DFT results

[DFT-PBEsol] zircon-type BTaO4 (110), 8.8 Å film: calculated energy gap = 3.34 eV
[vdW-DF-C09] hcp silver (0001) in P63/mmc, #194, 9.5 Å film: electron work function = 4.64 eV; vs expt.: Ag (phase not stated): work function 4.64 eV (one particular crystal face)